First-principles data

| Formula | Space group | System | Method | Calculated gap between filled and empty levels [eV] |
|---|---|---|---|---|
| Ga7AlAs8 | Cm | neutral As vacancy (site 8 of 8), 48-atom supercell | DFT-LDA | 0.000 |